At the DFT-r2SCAN level, intermetallic La2Ni3ZnGa4 (P-4m2) shows a bulk modulus B of 100 GPa. At the r2SCAN+U level, A-site-ordered perovskite BaLaCo2O6 (P4/mmm) shows a bulk modulus B of 170 GPa. At the r2SCAN+rVV10 level, the chromium molybdenum selenide CrMoSe4 (P-6m2) shows a bulk modulus B of 43 GPa. At the DFT-r2SCAN level, intermetallic LaPt2Cu (R-3m) shows a bulk modulus B of 150 GPa. According to DFT-r2SCAN, La2Pd6Ge (R-3m) has a bulk modulus B of 121 GPa. According to DFT-r2SCAN, intermetallic HfZr2Ni4Bi4 (I-42m) has a bulk modulus B of 105 GPa. According to DFT-r2SCAN, the barium magnesium silicide BaMg5Si2 (Immm) has a bulk modulus B of 46 GPa. According to DFT-r2SCAN, the calcium bismuth vanadium oxide CaBi6V4O20 (P-1) has a bulk modulus B of 51 GPa. At the DFT-r2SCAN level, intermetallic BaIr3Ga2 (P6/mmm) shows a bulk modulus B of 155 GPa. According to DFT-r2SCAN, the rubidium platinum carbide Rb2PtC2 (P-3m1) has a bulk modulus B of 40 GPa. According to DFT-r2SCAN, GaSbO4 (Cmmm) has a bulk modulus B of 210 GPa. According to DFT-r2SCAN, intermetallic ZrNb7 (R-3m) has a bulk modulus B of 158 GPa. At the DFT-r2SCAN level, Ca2CuZn2P3 (P63/mmc) shows a bulk modulus B of 77 GPa. According to DFT-r2SCAN, intermetallic CaPtAuAl5 (Imm2) has a bulk modulus B of 96 GPa. According to r2SCAN+rVV10, Cs3GeS3 (C2/m) has a bulk modulus B of 22 GPa. According to r2SCAN+U, FeTiAsO6 (P-31c) has a bulk modulus B of 201 GPa. According to DFT-r2SCAN, intermetallic MgRhSn (P-62m) has a bulk modulus B of 106 GPa. According to DFT-r2SCAN, intermetallic Zr4Rh3Pt (Pm) has a bulk modulus B of 163 GPa. According to DFT-r2SCAN, the strontium gallium silicide SrGaSi (P6_3/mmc) has a bulk modulus B of 58 GPa. At the DFT-r2SCAN level, intermetallic Y2FeCu (Amm2) shows a bulk modulus B of 66 GPa. According to DFT-r2SCAN, Pb2Zn3(PO4)2(TeO3)2 (P21/c) has a bulk modulus B of 68 GPa. At the DFT-r2SCAN level, intermetallic Mg3Pd4Bi (R-3m) shows a bulk modulus B of 102 GPa. According to DFT-r2SCAN, the lanthanum palladium gallium nitride LaPdGaN (P4/nmm) has a bulk modulus B of 122 GPa. According to DFT-r2SCAN, the strontium palladium aluminum silicide SrPdAlSi2 (I-4m2) has a bulk modulus B of 94 GPa. According to DFT-r2SCAN, Sr2AgGe2Si (Fmmm) has a bulk modulus B of 57 GPa. According to DFT-r2SCAN, intermetallic Ca5Ag4Sn (P4/mmm) has a bulk modulus B of 41 GPa. At the DFT-r2SCAN level, the barium titanium oxide Ba4Ti11O26 (P1) shows a bulk modulus B of 119 GPa. At the DFT-r2SCAN level, BaPd5Si3 (Cmcm) shows a bulk modulus B of 124 GPa. According to DFT-r2SCAN, intermetallic Sc4CoCu2Zn (R-3m) has a bulk modulus B of 90 GPa. According to DFT-r2SCAN, Sr2Mg2Zn (C2/c) has a bulk modulus B of 25 GPa. At the DFT-r2SCAN level, intermetallic GdMn4Al8 (I4/mmm) shows a bulk modulus B of 98 GPa. According to DFT-r2SCAN, LaCoC (P21/c) has a bulk modulus B of 121 GPa.